[r2SCAN molecular dynamics] OH-terminated a-InGaZnO4, reconstructed, then dosed with HCl at 5.2 nm⁻², recoil ejection of H2O from the surface, kick along the outward normal to the group H2O as a whole, which has no covalent bonds to the surface and whose O lies 1.08 Å below the highest atom, 1.16 nm² cell at 0 K, one trajectory after a recoil of 1.122 eV (remark: may be off, as the trajectory didn't conserve energy well; a learned potential made the glass): restoring force on H2O at 16.3 fs = 0.66 eV/Å, restoring force on H2O at 34.3 fs = 0.42 eV/Å, restoring force on H2O at 55.3 fs = 0.21 eV/Å, restoring force on H2O at 79.3 fs = 0.15 eV/Å, restoring force on H2O at 106.3 fs = 0.06 eV/Å, restoring force on H2O at 134.8 fs = 0.06 eV/Å